{"compound": "trigonal Cu2ScInO4", "space_group": "P-3m1, No. 164", "system": "H interstitial (H_i), in the growth that favours it most", "method": "r2SCAN with HSE06 band edges", "E_form (E_F at midgap) [eV]": 1.61}
{"compound": "monoclinic HfO2", "space_group": "P21/c, No. 14", "system": "complex formed by a substitutional La impurity at the Hf site and the F interstitial (La_Hf–F_i)", "method": "HSE06", "remark": "F_i can rearrange into a lower defect", "binding energy of the complex (positive = bound) for Fermi energy at mid-gap [eV]": 0.54, "binding energy of the complex (positive = bound) for Fermi energy at the conduction band edge [eV]": 0.54}